{"formula": "melt-quenched amorphous InGaZnO4 (quench rate 270 K/ps)", "case": "O atom (bonded to 2 In and 1 Ga; 2.99 Å from the defect) at interstitial H (charge +1; as a hydroxyl; nearest metals Zn at 2.5 Å, Ga at 2.6 Å, In at 2.6 Å, Zn at 2.9 Å and In at 3.1 Å)", "xc": "DFT-r2SCAN", "remark": "not checked against measurements; a learned potential made the glass; without the cell's charged background, about 0.2 eV higher per unit of positive charge; with the core hole its sign may differ", "initial-state O 1s binding-energy shift (relative to its element's mean in the defect-free film) [eV]": -0.37, "initial-state O 1s binding-energy shift (relative to the same atom without the defect) [eV]": 0.10}